Calculated properties

Within HSE06 hybrid DFT, the (100) face of Pb4MgSe5 (space group #12) (12.2 Å film) is found to have an ionization potential of 4.7 eV.
Within HSE06+D3(BJ), a 2D form of Sb2S2Te (space group #160) (1 layer) (remark: doubtful: it includes the strain energy of another functional's geometry) is found to have a formation enthalpy of -0.1 eV/atom.
Within MACE-MPA-0 (machine-learned potential), Fe3Ni3Pt8In2 (space group Fmm2) is found to have a V/N of 15 Å³/atom.
Within rev-vdW-DF2, a neutral Nb_i center in MoNbSe4 (space group #160) (24-atom cell, from the pure elements) (remark: doubtful: it includes the strain energy of another functional's geometry) is found to have a formation enthalpy of 0.8 eV.
Within rVV10, a neutral Se_Mo center (next to 6 S) in V2Mo2S5Se3 (space group #6) (24-atom cell, from the pure elements) is found to have a formation enthalpy of 4.7 eV.
Zn5Cu4Ba2 (space group #12) was studied in PET-OMat-S (machine-learned potential), where its lowest optical phonon frequency at Γ (imaginary shown as negative) equals 52.83 cm^-1.
A Ru_Si center in zircon-type HfSiO4 (1 in 8) was studied in HSE06 hybrid DFT (remark: doubtful: two programs disagree under PBEsol), where its calculated maximum bandgap in the neighbourhood of the Fermi energy equals 1.995 eV, its calculated gap between the highest occupied and lowest unoccupied levels equals 1.995 eV, its total magnetic moment per cell equals 2 μB and its maximum spin magnetic moment on a single atom equals 1.090 μB. As measured, undoped HfSiO4 (amorphous) has a band gap of 6.0 eV.
Within HSE06 hybrid DFT, Ca2ScPd4Ge3 (space group P-4m2) is found to have a mean density of states in a window of roughly ±0.4 eV centred on E_F of 0.415 states/eV per atom, a shear modulus (VRH average) of 27.83 GPa, an E_VRH of 75.81 GPa, an elastic stiffness c11 of 126.4 GPa, an elastic stiffness c12 of 50.80 GPa and an elastic stiffness c13 of 89.72 GPa.
Within rVV10, an Au_Pt center in Pt2B (space group #194) (1 in 16) is found to have a mean density of states in a window of roughly ±0.4 eV centred on E_F of 0.486 states/eV per atom.
Within HISS, a (10-10) film of LaScPd2Ga2 (about 12 Å thick, with In for the outermost Ga) is found to have a work function Φ of 4.5 eV.
Within MACE-MPA-0 (machine-learned potential), the (110) face of Cu4Ag (space group #123) (7.6 Å film) is found to have a surface energy of 1.1 J m⁻².
Cu4Au (space group #71) was studied in EAM (force field) (remark: without LO-TO splitting), where its maximum zone-center phonon frequency (no LO-TO splitting) equals 244 cm^-1.
Within TASK, CaSrSb (space group #139) is found to have a hole effective mass (harmonic mean over directions) of 4.547 mₑ.
Within r2SCAN meta-GGA, Mg2Sc4SnSi3 (space group Amm2) is found to have a density ρ of 3.617 g/cc, a nearest-neighbor distance averaged over all atoms of 2.646 Å, an a of 3.989 Å, a unit cell dimension b of 9.901 Å, a c lattice constant of 10.03 Å and an average nearest-neighbor distance around Sn (CN = 9) of 2.899 Å.
Within r2SCAN meta-GGA, GaCu4Ge (space group #12) is found to have a mean density of states in a window of roughly ±0.4 eV centred on E_F of 0.218 states/eV per atom.
Within DFT-LDA, the (11-20) face of Al5P2As2Sb (space group #160) (6.0 Å film) (remark: doubtful: the gap is so narrow that the bands may be crossed or inverted) is found to have a calculated lowest direct band-gap energy E_dir of 0.103 eV.
Within HSE06 hybrid DFT, the (100) face of WTa2ZrC4 (space group #119) (4.5 Å film) (remark: doubtful: it includes the strain energy of another functional's geometry) is found to have a surface energy of 1.6 J m⁻².
Within SG4, a neutral C_i center in Nb2Ta2HfC5 (space group #12) (30-atom cell) is found to have a mean density of states in a window of roughly ±0.4 eV centred on E_F of 0.301 states/eV per atom.
Within rMS-RPBEl, the (100) face of Cr3Zn2O8 (space group #12) (9.5 Å film) is found to have an ionization potential of 5.5 eV.
ReMnK2F12 (space group #166) was studied in HSE06 hybrid DFT, where its magnetic moment equals 0.2 μB per atom.
Within PET-OMat-S (machine-learned potential), a neutral Pb_Mg center (site 3 of 3) in Pb4Mg3S3Se4 (space group #160) (42-atom cell, from the pure elements) is found to have a formation enthalpy of 1.6 eV.
Within r2SCAN meta-GGA, the (100) face of SnTi3 (space group #139) (6.0 Å film) is found to have a calculated band gap of 0.0 eV.
Zn3HgTe4 (space group #1) was studied in r2SCAN meta-GGA, where its a equals 4.393 Å, its unit cell dimension b equals 7.623 Å and its c lattice constant equals 7.635 Å.
The (101) face of TaLaO4 (space group #88) (9.7 Å film) was studied in HSE06 hybrid DFT, where its calculated lowest direct band-gap energy E_dir equals 5.370 eV.
The (001) face of Co3FeGe (space group #63) (7.9 Å film) was studied in r2SCAN meta-GGA, where its mean density of states in a window of roughly ±0.2 eV centred on E_F equals 0.568 states/eV per atom, its degree of spin polarisation around E_F equals -32.13 % and its maximum spin magnetic moment on a single atom equals 3.204 μB.
In2Ga2B4AsP7 (space group P1) was studied in MACE-MPA-0+D3(BJ) (machine-learned potential), where its V/N equals 17 Å³/atom.
Within DFT (PBEsol), the (11-20) face of Al4Cu2Ni3Pt (space group #156) (8.0 Å film) is found to have a work function Φ of 4.7 eV.
Within r2SCAN meta-GGA, Sb substituting for As in Sc4GeAsTe2 (space group P2/m) (1 in 4) is found to have a mean density of states in a window of roughly ±0.4 eV centred on E_F of 0.344 states/eV per atom.
Within r²SCAN+SOC, the (110) surface of V5Pd (space group C2/m) (11.4 Å film) (remark: doubtful: it includes the strain energy of another functional's geometry) is found to have a surface energy of 2.7 J m⁻².
Within GAM, a neutral V_P center in AlBa2SiP (space group #2) (30-atom cell, from the pure elements) (remark: doubtful: it includes the strain energy of another functional's geometry) is found to have a formation enthalpy of 1.6 eV.
Cu8Al (space group I4/mmm) was studied in r²SCAN+D3(BJ)-ATM, where its V/N equals 12 Å³/atom.
A Pd_Ta center (site 1 of 3) in 4Ha-TaSe2 (1 in 16) was studied in r2SCAN meta-GGA (remark: doubtful: it includes the strain energy of another functional's geometry), where its ΔE_sub equals 1.8 eV.